1. abstraction reaction Ta(CH3)3Cl2 + CH3 → Ta(CH3)3Cl + CH3Cl in the gas phase: r2SCAN-D4//ωB97X-D3(BJ) (remark: the same calculation in ωB97M-V missed its lab check on activation energies; the saddle lies below the separated products; strong spin-orbit coupling is left out) enthalpy of the doublet transition state relative to the separated reactants at 298 K 68.6 kJ mol⁻¹